Calculations on the Ga(Al)-C(Al) complex in alpha-aluminum(III) oxide (C1-symmetric defect with net charge +3) with PBEsol at r2SCAN's lattice yield a mean distance from C to 3 O neighbours (for the defect's C) of 1.300 Å.